| formula | space group | case | method | remark | result |
|---|---|---|---|---|---|
| alpha-alumina | R$\bar{3}$c, rhombohedral | N$_{O}$–N$_{O}$, charge -1, spin 1/2, about C1 symmetry, nucleus: Al with 5 O at 1.87 to 1.98 Å and 1 N at 1.99 Å, 4.58 Å from the atom with the most spin | r2SCAN on HSE06 geometries | the isotropic part lacks core polarization | isotropic ²⁷Al hyperfine coupling a 53.4 MHz; axial ²⁷Al hyperfine coupling b (A∥ = a + 2b) 5.96 MHz |
| CH$_{2}$NH$_{2}$* → CH$_{2}$* + NH$_{2}$* on Ru(10$\bar{1}$1) | - | - | harmonic transition-state theory on r2SCAN+rVV10//rev-vdW-DF2 | the same calculation in rev-vdW-DF2 missed its lab check on barriers | log10 of the forward rate constant in s⁻¹ (200 °C) 2.7; log10 of the forward rate constant in s⁻¹ (300 °C) 4.6; log10 of the forward rate constant in s⁻¹ (400 °C) 6.0; log10 of the backward rate constant in s⁻¹ (300 °C, per site at unit coverages) -3.4 |
| osmium | P6$_{3}$/mmc, hexagonal | isolated [0001] wire in vacuum, 1.24 nm in diameter,, 37 atoms/cell | PBEsol on rescaled r2SCAN geometries | functionals differ widely on its moments | density of states at the Fermi level 1.34 states/(eV atom) |
| clean Si(100)-p(2×2) with buckled dimers | - | surface Si atom (bonded to 3 Si, and to Co of the adsorbate; 0.2 Å below the adsorbate-free surface's top heavy atom) beside intact adsorbed CoCp(CO)2, areal coverage of 0.85 per square nanometer | HSE06 ΔSCF on r2SCAN+rVV10 geometries | its lab check passed, but had no case like this; partly dissociated, with a bond stretched by over 18% | core-level Si 2p3/2 binding energy (from the vacuum level of the adsorbate-free surface, calibrated to one measured line) 103.96 eV; core-level Si 2p3/2 binding-energy shift (relative to the substrate's own line) -0.34 eV |
| Si–N bond cleavage in the silicon nitride cluster model Si(NHSiH$_{3}$)$_{2}$F-NHSiH$_{3}$ by HF with HCl in aqueous solution | - | reactants plus 3 explicit H2O, preformed etchant complex conc. 1 M, associative mechanism | ωB97M-V/SMD//B3LYP-D4 | this method missed its lab check | electronic energy of the reactant complex relative to the separated reactants -47.2 kJ/mol; electronic energy of the first transition state relative to the separated reactants (Si-F forms) -44.9 kJ/mol; electronic energy of the first intermediate relative to the separated reactants (adduct) -104.3 kJ/mol; electronic energy of the second transition state relative to the separated reactants (H transfer) -95.7 kJ/mol; electronic energy of the second intermediate relative to the separated reactants (adduct) -114.7 kJ/mol; electronic energy of the third transition state relative to the separated reactants (Si-O forms) -103.9 kJ/mol |
| monoclinic hafnium oxide | - | Y$_{Hf}$ defect, charge 0, spin 1/2, about C1 symmetry, nucleus: O with 2 Hf at 1.99 to 2.10 Å and 1 Y at 2.16 Å, 2.9 Å from the atom with the most spin | HSE06 hybrid DFT | a lower, rearranged state exists | principal ¹⁷O hyperfine value (smallest in size) -0.31 MHz; principal ¹⁷O hyperfine value (middle in size) -0.60 MHz; principal ¹⁷O hyperfine value (largest in size) -14.1 MHz; core-polarization part of the isotropic ¹⁷O hyperfine coupling 3.68 MHz |
| bare W(110) | - | tetraisopropoxohafnium adsorbed on a full inhibitor layer of (dimethylamino)trimethylsilane (bound by SiMe3(NMe2) → SiC5H14N* + ½ H2; 2.0 per nm²), less one molecule per cell,, 1.48 nm² cell | transition-state theory on rev-vdW-DF2//r2SCAN+rVV10 | not checked against measurements; with estimated vibrations | Arrhenius activation energy of molecular desorption (250 °C) 0.94 eV; log10 of the rate constant of molecular desorption in s⁻¹ (150 °C) 8.6; log10 of the rate constant of molecular desorption in s⁻¹ (250 °C) 10.8; log10 of the rate constant of molecular desorption in s⁻¹ (350 °C) 12.2 |
| gas-phase reaction AlEt2Cl + HF → AlEtFCl + C2H6 | - | - | r2SCAN-D4//PBE0-D3(BJ) | - | reaction enthalpy at 298 K -194.3 kJ/mol |
| free-standing ZrO$_{2}$ slab (parent phase: polar orthorhombic Pca21, orientation: (001), cation layers: 6) | - | polar c axis, 2 F⁻ adsorbed on the positive surface and 2 O replaced by F on the negative surface per 27 Å² cell, faces labeled by the as-cut polarization | LDA on r2SCAN+rVV10 geometries | not checked against measurements | energy of the crystal that it was cut from relative to the bulk monoclinic (P21/c) phase 40.1 meV per cation |
| bare (0001) β-Si$_{3}$N$_{4}$ | - | Cl atom (bonded to Si, and to Si of the surface; Cl-Si 2.20 Å, Cl-surface Si 2.26 Å; one of 2 alike) of intact adsorbed SiCl4, areal coverage of 0.67 per square nanometer | r2SCAN ΔSCF on r2SCAN+rVV10 geometries | not checked against measurements; the surface is metastable, as it has a lower form; at best metastable, as a reacted form is lower | core-level Cl 2p3/2 binding-energy shift (relative to Cl bonded to Si in gaseous SiCl4) -0.09 eV; initial-state part of the Cl 2p3/2 shift (relative to Cl bonded to Si in gaseous SiCl4) 1.65 eV; final-state (screening) part of the Cl 2p3/2 shift (relative to Cl bonded to Si in gaseous SiCl4) -1.74 eV |
| IGZO | P2/m, monoclinic | F$_{O}$ defect, Ga and Zn ordered in rows, charge +1, on the O site with 1 Zn at 1.98 Å and 3 In at 2.15 to 2.17 Å, atom: In with 5 O at 2.12 to 2.21 Å and 1 F at 2.31 Å, 2.3 Å from the defect | r2SCAN ΔSCF | such values missed their lab check, which had only other elements | core-level In 3d binding-energy shift (relative to the same site in the perfect crystal) 0.63 eV; core-level In 3d binding-energy shift (relative to the mean over In's sites in the perfect crystal) 0.61 eV; initial-state part of the In 3d shift (relative to the same site in the perfect crystal) 0.61 eV; final-state (screening) part of the In 3d shift (relative to the same site in the perfect crystal) 0.02 eV |
| solid Ga(C14H26N3)(Me)2 (C14H26N3 has SMILES CC(C)(C)NCc1ccc(CNC(C)(C)C)[n-]1) | - | hypothetical P$\bar{1}$ molecular crystal with 2 formula units in the primitive cell, packing taken from the Al analog | rev-vdW-DF2 | this method missed its lab check on differences between like compounds; this functional's sublimation energies depend on the pseudopotentials | static sublimation energy (no vibrations) 137.6 kJ/mol; sublimation enthalpy at 298 K (estimated as the static energy minus 2RT) 132.6 kJ/mol; energy to separate the crystal into unrelaxed molecules 147.1 kJ/mol; energy change of a free molecule on relaxing from its shape in the crystal -9.5 kJ/mol |